Computed values

Within PBEsol, Sc2SiTe (R-3m, no. 166) (ε_biax = -1% in the (10-10) plane) is found to have an electronic density of states near the Fermi level (within about 0.2 eV) of 0.221 states/eV per atom, a mean carrier speed at the Fermi energy of 5.758 10⁵ m/s, an E_strained − E_unstrained of 1.765 meV per atom and an average in-plane stress (tensile positive) of -1.284 GPa.
the strontium aluminum gallium germanide SrAl2GaGe (Imm2, no. 44) was studied in r2SCAN+rVV10, where its electronic density of states near the Fermi level (within about 0.2 eV) equals 0.296 states/eV per atom.
Within PBEsol, tetragonal YC2 (ε_biax = +1% in the (001) plane) is found to have an electronic density of states near the Fermi level (within about 0.2 eV) of 0.254 states/eV per atom, a mean carrier speed at the Fermi energy of 9.362 10⁵ m/s, an E_strained − E_unstrained of 2.241 meV per atom and an average in-plane stress (tensile positive) of 2.627 GPa.
Within LDA, intermetallic ZrRuNiMg (F-43m, no. 216) is found to have an electronic density of states near the Fermi level (within about 0.2 eV) of 0.362 states/eV per atom and a mean carrier speed at the Fermi energy of 3.539 10⁵ m/s.
Within AM05, intermetallic MoPt2 (Immm, no. 71) (ε_[010] = -3%, uniaxial) is found to have an electronic density of states near the Fermi level (within about 0.2 eV) of 0.593 states/eV per atom, a mean carrier speed at the Fermi energy of 5.272 10⁵ m/s, an E_strained − E_unstrained of 12.00 meV per atom and a uniaxial stress σ (positive in tension) of -8.405 GPa.
Within LDA, CsNa2Bi (Pmmn) is found to have an electronic density of states near the Fermi level (within about 0.2 eV) of 0.170 states/eV per atom.
Within r²SCAN, WFe (Cmmm) is found to have an electronic density of states near the Fermi level (within about 0.2 eV) of 0.998 states/eV per atom.
Within LDA, TiGaSi (Cmcm) (at 3 GPa) is found to have an electronic density of states near the Fermi level (within about 0.2 eV) of 0.493 states/eV per atom.
ordered TiS0.5Se0.5Te (Pm, no. 6) was studied in rVV10, where its electronic density of states near the Fermi level (within about 0.2 eV) equals 0.448 states/eV per atom.
the lanthanum cobalt silicide LaCo2Si2 (I4/mmm, no. 139) (fixed LaOs2Si2 cell) was studied in r2SCAN+rVV10, where its electronic density of states near the Fermi level (within about 0.2 eV) equals 0.651 states/eV per atom, its degree of spin polarisation around EF equals 19.91 % and its highest spin magnetic moment among all atomic sites equals 0.928 μ_B.
Sn3Se4Te2 (P-3m1, no. 164) was studied in r2SCAN+rVV10, where its electronic density of states near the Fermi level (within about 0.2 eV) equals 0.156 states/eV per atom.
intermetallic Ti5WIn2 (I4/mmm, no. 139) was studied in r²SCAN, where its electronic density of states near the Fermi level (within about 0.2 eV) equals 1.063 states/eV per atom.
the radium gold iodide RaAu2I6 (I4/mmm, no. 139) was studied in HSEsol (remark: doubtful: the cell's symmetry or starting geometry may have kept it from a lower structure), where its electronic density of states near the Fermi level (within about 0.2 eV) equals 0.329 states/eV per atom.
Within HSE06, intermetallic BaCuSn (P4/nmm, no. 129) (fixed CaCuSn cell) (remark: doubtful) is found to have an electronic density of states near the Fermi level (within about 0.2 eV) of 0.481 states/eV per atom.
Ti2AlC (R-3m) (-1.5% biaxial strain in the (11-20) plane, other dimensions held) was studied in r²SCAN, where its electronic density of states near the Fermi level (within about 0.2 eV) equals 0.322 states/eV per atom, its mean carrier speed at the Fermi energy equals 4.345 10⁵ m/s, its E_strained − E_unstrained equals 7.306 meV per atom and its average in-plane stress (tensile positive) equals -5.774 GPa.
Within r²SCAN, YTiInAl (P4mm) (on the lattice of YScInAl) is found to have an electronic density of states near the Fermi level (within about 0.2 eV) of 0.522 states/eV per atom, a mean carrier speed at the Fermi energy of 3.556 10⁵ m/s and a degree of spin polarisation around EF of 8.40 %.
MnGaGe (P4/nmm) (-1.6% uniaxial strain along [100]) was studied in r²SCAN, where its electronic density of states near the Fermi level (within about 0.2 eV) equals 0.500 states/eV per atom, its degree of spin polarisation around EF equals -18.54 %, its highest spin magnetic moment among all atomic sites equals 3.240 μ_B, its E_strained − E_unstrained equals 0.864 meV per atom and its uniaxial stress σ (positive in tension) equals -1.272 GPa. In experiments on unstrained MnGaGe (Cu2Sb type, P4/nmm), the ordered moment is 1.66 μB (for Mn, M(I) site).
Within r²SCAN, the calcium lanthanum copper arsenide CaLaCu2As2 (P-3m1, no. 164) is found to have an electronic density of states near the Fermi level (within about 0.2 eV) of 0.313 states/eV per atom.
ZrCuGeSi (P4/nmm, no. 129) was studied in HSEsol, where its electronic density of states near the Fermi level (within about 0.2 eV) equals 0.316 states/eV per atom.
the calcium silver germanide CaAg2Ge2 (I4/mmm, no. 139) was studied in r²SCAN, where its electronic density of states near the Fermi level (within about 0.2 eV) equals 0.282 states/eV per atom, its Drude ħω_p (rms average over x, y and z) equals 5.393 eV, its unscreened plasma energy in the basal plane equals 4.936 eV, its free-carrier plasma energy in the c direction equals 6.208 eV, its direction-averaged ρλ equals 15.79 10⁻¹⁶ Ω m² and its resistivity–mean free path product in the basal plane equals 18.76 10⁻¹⁶ Ω m².
Al5N2P2As (R3m, no. 160) was studied in r²SCAN, where its electronic density of states near the Fermi level (within about 0.2 eV) equals 0.030 states/eV per atom.
RuRh3 (Pmmm) was studied in rSCAN, where its electronic density of states near the Fermi level (within about 0.2 eV) equals 1.153 states/eV per atom.
Within SOGGA, LaZnSbN (R3m, no. 160) is found to have an electronic density of states near the Fermi level (within about 0.2 eV) of 0.375 states/eV per atom and a mean carrier speed at the Fermi energy of 5.298 10⁵ m/s.
Within OFR2, the hafnium tantalum nitride Hf2Ta3N4 (P-3m1, no. 164) (fixed Hf2Zr3N4 cell) is found to have an electronic density of states near the Fermi level (within about 0.2 eV) of 0.363 states/eV per atom.
intermetallic Ag2Rh3Zn (P4/mmm, no. 123) (fixed Ag2Cu3Zn cell) was studied in v2-sregTM, where its electronic density of states near the Fermi level (within about 0.2 eV) equals 1.238 states/eV per atom, its degree of spin polarisation around EF equals -23.30 % and its highest spin magnetic moment among all atomic sites equals 0.627 μ_B.
Within r2SCAN+rVV10, intermetallic Ta5Pt (Cmmm, no. 65) is found to have an electronic density of states near the Fermi level (within about 0.2 eV) of 0.637 states/eV per atom.
Zn2MgAl2 (I4/mmm) was studied in LDA+SOC, where its electronic density of states near the Fermi level (within about 0.2 eV) equals 0.293 states/eV per atom.
intermetallic MgAu3In2 (P-3m1, no. 164) (fixed MgRh3In2 cell) was studied in LDA, where its electronic density of states near the Fermi level (within about 0.2 eV) equals 0.280 states/eV per atom.
Within LDA (VWN), the platinum telluride PtTe (R-3m, no. 166) (ε_[1-100] = +1.2%, uniaxial) is found to have an electronic density of states near the Fermi level (within about 0.2 eV) of 0.471 states/eV per atom and a mean carrier speed at the Fermi energy of 7.886 10⁵ m/s.
Within WC, SrAl (Cmcm) is found to have an electronic density of states near the Fermi level (within about 0.2 eV) of 0.889 states/eV per atom and a mean carrier speed at the Fermi energy of 3.271 10⁵ m/s.
Within HSE06, Ge5C (I-4m2, no. 119) is found to have an electronic density of states near the Fermi level (within about 0.2 eV) of 0.015 states/eV per atom.
Mg2Ti4CN (P-3m1, no. 164) was studied in mBEEF, where its electronic density of states near the Fermi level (within about 0.2 eV) equals 0.608 states/eV per atom.